Ga4TeSeS2 (P3m1) | PBE+D3(BJ) | V/N 24.5 Å³ per atom
Li2HgSn (F-43m) | PET-MAD-S 1.6 (machine-learned potential) | V/N 19.5 Å³ per atom
Ge3Si7 (Cm), uniaxial strain ∥ [100]: +2.4% | GFN1-xTB (tight binding) | CBM effective mass 0.33 m0
TiSnSSe3, 2D slab, uniaxial strain of -1% parallel to the shortest primitive vector | hybrid DFT (HSE06) | theoretical electronic band gap 0.00 eV